Simulation summary

Calculations on the gas-phase dipolar dissociation e⁻ + Ga(OH₂) → H₂O⁺ + Ga⁻ + e⁻ with B2GP-PLYP-D3(BJ)//ωB97X-D3(BJ) (remark: not checked against measurements; an atom's spin-orbit lowering may be too small) yield a thermochemical threshold energy at 0 K of 12.49 eV. With B2GP-PLYP-D3(BJ)//ωB97X-D3(BJ), we obtain for the gas-phase ion-pair formation e⁻ + Htfac → CF3C(OH)CHCO⁻ (rearranged) + CH3⁺ + e⁻ (parent molecule: trifluoroacetylacetone (enol)) (remark: not checked against measurements) a thermochemical threshold energy at 0 K of 9.97 eV. Calculations on the gas-phase dissociative ionization e⁻ + SiEtCl2 → SiEtCl + Cl⁺ + 2 e⁻ with ωB97M-V//ωB97X-D3(BJ) (remark: not checked against measurements) yield a thermochemical threshold energy at 0 K of 16.27 eV. Calculations on the gas-phase ion-pair formation e⁻ + SbH2(OMe) → SbH(OMe)⁺ + H⁻ + e⁻ with PBE0-D3(BJ)//ωB97X-D3(BJ) (remark: not checked against measurements) yield a thermochemical threshold energy at 0 K of 9.81 eV. Calculations on the gas-phase ion-pair formation e⁻ + SnF4(thf) → SnF3(thf)⁺ + F⁻ + e⁻ (thf: tetrahydrofuran) with B2GP-PLYP-D3(BJ)//ωB97X-D3(BJ) (remark: not checked against measurements) yield a thermochemical threshold energy at 0 K of 8.77 eV. Calculations on the gas-phase dissociative ionization e⁻ + InCl2(dmp) → InCl(dmp)⁺ + Cl + 2 e⁻ (dmp: 3-dimethylaminopropyl) with ωB97M-V//ωB97X-D3(BJ) (remark: not checked against measurements) yield a thermochemical threshold energy at 0 K of 10.10 eV. With r²SCAN-D4//ωB97X-D3(BJ), we obtain for the gas-phase dissociative ionization e⁻ + Mg(NHMe)2 → Mg(NHMe) + NHMe⁺ (rearranged) + 2 e⁻ (remark: not checked against measurements) a thermochemical threshold energy at 0 K of 9.06 eV. Calculations on the gas-phase dissociative ionization e⁻ + YCl → Y⁺ + Cl + 2 e⁻ with PBE0-D3(BJ)//ωB97X-D3(BJ) (remark: not checked against measurements; a ground state's spin is unsure) yield a thermochemical threshold energy at 0 K of 11.37 eV. Calculations on the gas-phase electron-impact dissociative ionization CoH₂F + e⁻ → F⁺ + CoH₂ + 2e⁻ with PBE0-D3(BJ)//ωB97X-D3(BJ) (remark: not checked against measurements; a ground state's spin is unsure; a species has a lower, rearranged form) yield a thermochemical threshold energy at 0 K of 20.42 eV. Calculations on the gas-phase EI fragmentation InF₃(CO) + e⁻ → [InF₂(CO)]⁺ + F + 2e⁻ with ωB97M-V//ωB97X-D3(BJ) (remark: not checked against measurements) yield a thermochemical threshold energy at 0 K of 12.83 eV. Calculations on the gas-phase ion-pair formation e⁻ + GeMe → Ge⁺ + CH3⁻ + e⁻ with ωB97M-V//ωB97X-D3(BJ) (remark: not checked against measurements) yield a thermochemical threshold energy at 0 K of 10.21 eV. With ωB97M-V//ωB97X-D3(BJ), we obtain for the gas-phase dissociative electron attachment e⁻ + HOF → OF + H⁻ (remark: not checked against measurements) a thermochemical threshold energy at 0 K of 3.38 eV.